Q: What does r2SCAN+rVV10 give for Y on As's site in As2Se3 in C2/m (on the 4i site with 6 Se neighbours at a mean 2.68 Å)?
A: The shortest Y–Se bond length, q = 0 is 2.81 Å and the distance of the Y atom from the lattice site, charge 0 is 0.18 Å.